First-principles data

SevenNet-l3i5 (machine-learned potential) run on Zr8C4S (P-4m2) finished: shear modulus (Hill average) = 80.17 GPa, Young's modulus (Hill average) = 207.1 GPa, elastic constant C11 = 363.9 GPa, elastic constant C12 = 65.30 GPa, elastic constant C13 = 79.13 GPa, elastic constant C33 = 316.0 GPa
MACE-MPA-0 (machine-learned potential) run on SrZnSi (strontium zinc silicide) (P-6m2) finished: shear modulus (Hill average) = 33.11 GPa, Young's modulus (Hill average) = 79.70 GPa, elastic constant C11 = 106.2 GPa, elastic constant C12 = 23.41 GPa, elastic constant C13 = 18.42 GPa, elastic constant C33 = 76.36 GPa
PET-OMAD-S (machine-learned potential) run on NaScO2 (sodium scandium oxide) (P63/mmc) finished: shear modulus (Hill average) = 64.16 GPa, Young's modulus (Hill average) = 159.5 GPa, elastic constant C11 = 265.8 GPa, elastic constant C12 = 65.23 GPa, elastic constant C13 = 26.08 GPa, elastic constant C33 = 188.3 GPa
PET-OMat-S (machine-learned potential) run on Mn-Co-Al compound MnCo2Al (Pm-3m) finished: shear modulus (Hill average) = 94.23 GPa, Young's modulus (Hill average) = 241.8 GPa, highest zone-centre vibration of the computed cell = 377.2 cm⁻¹, energy relative to the Fm-3m order = 36.50 meV/atom, Poisson's ratio (Hill average) = 0.283, longitudinal speed of sound in a polycrystal = 6.589 km/s
DFT-PBEsol run on Fe2CoPtNi2 (P4mm) finished: shear modulus (Hill average) = 90.53 GPa, Young's modulus (Hill average) = 239.3 GPa, elastic constant C11 = 396.9 GPa, elastic constant C12 = 111.8 GPa, elastic constant C13 = 178.3 GPa, elastic constant C33 = 288.4 GPa
DFT-PBEsol run on PbTiO3 (P21/m) finished: shear modulus (Hill average) = 32.38 GPa, Young's modulus (Hill average) = 79.46 GPa, Poisson's ratio (Hill average) = 0.227, longitudinal speed of sound in a polycrystal = 3.718 km/s, transverse speed of sound in a polycrystal = 2.209 km/s; vs experimental value: PbTiO3 (P4mm): Young's modulus 81 GPa (298 K); PbTiO3 (phase not stated): Poisson's ratio 0.2 (approximate, ceramic with PbTiO3 main phase)
EAM (force field) run on CoNi3 (I4/mmm) finished: shear modulus (Hill average) = 79.60 GPa, Young's modulus (Hill average) = 208.1 GPa, elastic constant C11 = 238.0 GPa, elastic constant C12 = 150.8 GPa, elastic constant C13 = 150.2 GPa, elastic constant C33 = 237.3 GPa
PET-OMat-S (machine-learned potential) run on Fe-Co-Ni compound FeCo3Ni4 (Immm) finished: shear modulus (Hill average) = 88.61 GPa, Young's modulus (Hill average) = 228.4 GPa, Poisson's ratio (Hill average) = 0.289, longitudinal speed of sound in a polycrystal = 5.789 km/s, transverse speed of sound in a polycrystal = 3.156 km/s, elastic Debye temperature = 472.6 K